Calculations on VReBr<sub>6</sub> [P31m] with r2SCAN+U+rVV10 yield a density of 5.28 g cm⁻³.
Calculations on NbMnRu2 [Fm-3m] with DFT-r2SCAN yield a density of 9.82 g cm⁻³, a cohesive energy of 5.88 eV per atom and a DOS(E<sub>F</sub>) of 0.77 per eV per atom.
Calculations on Cr<sub>3</sub>Ir [P6<sub>3</sub>/mmc] (no spin) with DFT-r2SCAN yield a density of 11.83 g cm⁻³, a cohesive energy of 4.09 eV per atom and a DOS(E<sub>F</sub>) of 1.64 per eV per atom.
With DFT-r2SCAN, we obtain for GdAuGe [P-6m2] a density of 11.06 g cm⁻³, a formation energy with respect to competing phases of 31 meV per atom, a cohesive energy of 4.63 eV per atom and a DOS(E<sub>F</sub>) of 0.21 per eV per atom.
Calculations on Ni3Mn4O8 [R-3m] with r2SCAN+U yield a density of 5.56 g cm⁻³ and a formation energy with respect to competing phases of 41 meV per atom.
With r2SCAN+U, we obtain for MnFeP2O7 [P1] a density of 3.79 g cm⁻³ and a formation energy with respect to competing phases of 2 meV per atom.
Calculations on hexagonal DyRu3B2 [P6/mmm] with DFT-PBE yield a density of 10.21 g cm⁻³, a formation energy with respect to competing phases of -6 meV per atom and a DOS(E<sub>F</sub>) of 0.61 per eV per atom.
Calculations on Fe<sub>15</sub>Ni [R-3m] with DFT-r2SCAN yield a density of 7.99 g cm⁻³, a formation energy with respect to competing phases of 11 meV per atom, a cohesive energy of 4.68 eV per atom and a DOS(E<sub>F</sub>) of 0.68 per eV per atom.
Calculations on MgMn<sub>2</sub>Ni<sub>4</sub>Al [P4/mmm] with DFT-r2SCAN yield a density of 6.62 g cm⁻³, a cohesive energy of 4.15 eV per atom and a DOS(E<sub>F</sub>) of 0.541 per eV per atom.
Calculations on PCl5 [P-43m] with rev-vdW-DF2 yield a density of 1.94 g cm⁻³. Experiment gives PCl5 (tetragonal, P4/n) a density of 2.11 g/cm³ (X-ray density, X-ray diffraction).
With DFT-r2SCAN, we obtain for rock-salt YS [Fm-3m] a density of 4.76 g cm⁻³, a formation energy with respect to competing phases of -45 meV per atom, a cohesive energy of 5.80 eV per atom and a DOS(E<sub>F</sub>) of 0.45 per eV per atom. Experiment gives YS (Fm-3m) a density of 4.95 g/cm³ (cubic, theoretical density).
Calculations on rock-salt ZrN [Fm-3m] with DFT-HSE06 yield a density of 7.36 g cm⁻³. In the lab, ZrN (Fm-3m) shows a density of 7.3 g/cm³ (rocksalt, X-ray density).